Simulation summary

At the r2SCAN meta-GGA level, ZnAu₆Ge₂ [C2/m, #12] shows a 450 nm reflectance of 65 %, a 550 nm reflectance of 70 %, a 633 nm reflectance of 71 % and a 650 nm reflectance of 72 %.

According to r2SCAN meta-GGA, Zn₃Pd₅ [Cmmm, #65] has a C_abs/V of a small sphere in water (400–700 nm) of 19 μm²/μm³ and a C_abs/V of a small sphere in water (700–1350 nm) of 5.0 μm²/μm³.

At the r2SCAN meta-GGA level, MnNbSi [Pnma, #62] shows a ρλ product along the least favorable axis of 32.8 ×10⁻¹⁶ Ω m² and a transport spin polarization Pt of -30 %.

At the r2SCAN meta-GGA level, GaScY [P6̄2m, #189] shows an Y 4d projected DOS at the Fermi level (states/eV per Y atom) of 0.62, a Sc 3d projected DOS at the Fermi level (states/eV per Sc atom) of 0.64, a Ga 4s projected DOS at the Fermi level (states/eV per Ga atom) of 0.006 and a Ga 4p projected DOS at the Fermi level (states/eV per Ga atom) of 0.25.

At the r2SCAN+U+rVV10 level, FeTl₃Cl₅ [I422, #97] shows a Bader volume averaged over Tl sites of 29.2 Å^3, a Bader volume averaged over Fe sites of 12.9 Å^3 and a Bader volume averaged over Cl sites of 29.3 Å^3.

At the r2SCAN meta-GGA level, OsRuNa₂O₆ [P2₁/c, #14] shows a Curie temp. of 465 K, a mean-field estimate of the ordering temperature of 615 K, a Weiss temperature of -616 K and a spin wave (SW) bandwidth WSW of 197 meV.

At the r2SCAN meta-GGA level, SiO₂ (silicon(IV) oxide) [Pmmn, #59] shows an electron density-of-states effective mass of 0.63 m_0, an effective DOS Nc (T = 300 K) of 1.3e+19 per cm³, an energy separation to the next conduction band of 0.05 eV, a hole effective mass of 2.9 m_0, a hole density-of-states effective mass of 5.3 m_0 and an effective density of states at the valence band edge at room temperature of 3e+20 per cm³.

According to r2SCAN meta-GGA, HfP2O7 [P-1] has an effective mass mn* for electrons 17° away from [011̄] of 1.7 m_0, an electron effective mass me* (25° off the b-axis) of 1.9 m_0 and an electron effective mass m* along a direction tilted 9° from the reciprocal axis a* of 2.4 m_0.

According to r2SCAN meta-GGA, HoZnSn2 [P4/nmm] has a V/N of 23 Å³/atom.

At the r2SCAN meta-GGA level, BaBi(BF4)F6 [Pnma] shows an electron occupation of the 5p subshell per barium atom of 6.0, an occupied Ba 5p band centre relative to the VBM of -8.21 eV, an electron occupation of the 6s subshell per bismuth atom of 0.9, an occupied Bi 6s band centre relative to the VBM of -7.93 eV, an electron occupation of the 6p subshell per bismuth atom of 0.8 and an occupied Bi 6p band centre relative to the VBM of -3.47 eV.

According to r2SCAN meta-GGA, RhMnTi₂ [P4/mmm, #123] has an abs(CQ) for Mn of 18.7 MHz, a highest zero-field quadrupole resonance frequency of the Mn nuclei of 5.61 MHz, a Vzz at the Rh nucleus of -3.11 ×10²¹ V/m² and an EFG asymmetry parameter η at the Rh site of 0.00.

At the r2SCAN + SOC level, PtFrAtO₆ [P312, #149] shows an energy separation of the spin-split valence bands of 130 meV and a conduction band spin-splitting energy of 260 meV.